First-principles data

## HfSeHBr (R3m), sheet, 1 layer
HISS+SOC results
me*: 1.31 mₑ

## BaSrCa2Sb2O (I4mm, No. 107)
MS0 results
me*: 0.21 mₑ

## Cs2Rb2Ag2PAs (Pm, No. 6)
HLE16 results
me*: 0.40 mₑ

## LaAuS2 (C2/m, No. 12)
DFT-PBEsol results
me*: 0.39 mₑ

## SrScCuTe3 (Cmcm)
r2SCAN+rVV10 results
me*: 0.62 mₑ

## Zr2TiS6 (C2/m, No. 12)
rVV10 results
remark: doubtful
me*: 0.78 mₑ

## In2Al3Sb5 (Imm2, No. 44)
rev-vdW-DF2 results
me*: 0.04 mₑ

## InGa3Se3S (Pm), sheet, 2 layers
r2SCAN+D3(BJ) results
me*: 0.20 mₑ

## Cs5H4Br (C2/m, No. 12)
r2SCAN+D3(BJ) results
remark: doubtful
me*: 1.23 mₑ

## ScHfTaO6 (P4_2nm, No. 102)
r2SCAN+D3(BJ)-ATM results
remark: doubtful
me*: 1.56 mₑ

## ZrS2 (R-3m), sheet, 1 layer
HISS results
me*: 0.49 mₑ

## RbLiCdS2 (C2/m, No. 12)
HLE16 results
me*: 0.42 mₑ